DFT results

Formula, Space group, Method, Softest optical mode frequency at q = 0 (negative if unstable) [1/cm]
YRh2Zn3, P6/mmm, PET-OMAD-S (machine-learned potential), 82.14